We ran r2SCAN on the (011) face of ordered Mg0.25Zn0.75S (No. 6) (terminated by MgZnS2 over Zn2S2, from the bulk band edges) and found that its E_vac − E_CBM is 3.18 eV.